CsTe2V in C2/c was studied in r2SCAN+rVV10, where its ΔE_f equals -0.8 eV/atom.

Within AM05, NbSi2Ti2 in P4/mbm is found to have a ΔE_f of -0.9 eV/atom.

AlB3N4 in P-43m (-0.5% strain applied along the [110] axis) was studied in r2SCAN meta-GGA, where its mass density equals 3.441 g/cm³, its mean nearest-neighbour distance equals 1.635 angstrom, its shortest center-to-vertex distance in the Al coordination polyhedron equals 1.772 angstrom, its largest Al–ligand distance in the first coordination shell equals 1.774 angstrom and its average lateral strain equals 0.088 %.

Within PET-OMAD-S (machine-learned potential), MoNi5 in Cmmm (under 8 GPa) (remark: without LO-TO splitting) is found to have a maximum zone-center phonon frequency (no LO-TO splitting) of 295 cm-1.

1T-Se2V in P-3m1 ((0001) plane strained biaxially by -0.8%) was studied in r2SCAN+D3(BJ) (remark: without LO-TO splitting), where its maximum zone-center phonon frequency (no LO-TO splitting) equals 323 cm-1.

Within AFQMC, NaBaAs in F-43m is found to have a cohesive energy of the solid of 2.935 eV/atom.

CaPt2Y in P4/mmm (+1.5% strain applied along the [001] axis) was studied in DFT (PBEsol), where its density of states N(E) averaged over approximately E_F ± 0.2 eV equals 0.437 states/eV per atom, its strain energy equals 1.348 meV per atom and its stress along the uniaxial loading direction (positive for tension) equals 1.350 GPa.

Au6BiSb3Sn2 in Amm2 was studied in r2SCAN meta-GGA, where its mean bond length at the Bi site for 6-fold coordination equals 2.901 angstrom.

Within GW (G0W0 from HSE06), AgAsO3 in C2/m is found to have a calculated E_g^dir of 2.600 eV.

Within MACE-MPA-0 (machine-learned potential), Ge4SiSn in Imm2 is found to have a ΔE_f of 0.1 eV/atom.

Br2Ga in C2/m was studied in HSE06+D3(BJ), where its mean atomic volume equals 31 Å^3/atom.

Within HSE12s, Al7Cu in Pmmm (remark: doubtful) is found to have a density of states N(E) averaged over approximately E_F ± 0.2 eV of 0.294 states/eV per atom.

Within DFT-LDA, AuLaTe2 in C2/m is found to have a ΔE_f of -0.8 eV/atom.

Within HISS, B4Rh2Ta in Immm (-0.75% strain applied along the [001] axis) is found to have a density of states N(E) averaged over approximately E_F ± 0.2 eV of 0.163 states/eV per atom, a strain energy of 0.895 meV per atom and a stress along the uniaxial loading direction (positive for tension) of -4.062 GPa.

CdPbSTe in R3m was studied in r2SCAN meta-GGA, where its mean atomic volume equals 33 Å^3/atom.

NV6 in P-31m (with the lattice vectors of Ti6N) was studied in r2SCAN meta-GGA, where its density of states N(E) averaged over approximately E_F ± 0.2 eV equals 1.562 states/eV per atom.

AlZr5 in Cmmm was studied in EAM (force field), where its compression modulus equals 87 GPa.

Within DFT (PBEsol), ScSi2 in Cmcm is found to have an electrical resistivity at 300 K of 15 μΩ cm.

Within HSEsol, AgAs4Au2Ba4Cu in Imm2 is found to have a density of states N(E) averaged over approximately E_F ± 0.4 eV of 0.044 states/eV per atom and a mixing energy relative to Ba2AuCuAs2 and Ba2AuAgAs2 in the P-6m2 structure of -2.332 meV per atom.

Within HSE06 hybrid DFT, CdS2Sn in P3m1 (with the lattice vectors of SnHgS2) (remark: doubtful: it relaxed to a cell whose proportions differ from the given one's by over 8%; without LO-TO splitting) is found to have a maximum zone-center phonon frequency (no LO-TO splitting) of 350 cm-1.

Within DFT (PBEsol), Nb3RuCN2 in Immm is found to have a ΔE_f of -0.7 eV/atom.

Cd5OTe4 in I-4m2 was studied in PET-OMAD-S (machine-learned potential), where its mean atomic volume equals 29 Å^3/atom.

Within r2SCAN meta-GGA, LuAlB2O6 in R-3 is found to have a mean atomic volume of 10 Å^3/atom.

Within PET-OMAD-S (machine-learned potential), Mg3Se5TeZn3 in P3m1 (remark: without LO-TO splitting) is found to have a maximum zone-center phonon frequency (no LO-TO splitting) of 317 cm-1.